- LaAuS2O (P21): r²SCAN (remark: doubtful: the cell and its end members may not have kept one structure) E_mix (ref. LaAuO3 and LaAuS3, both P21/m) 54.91 meV/atom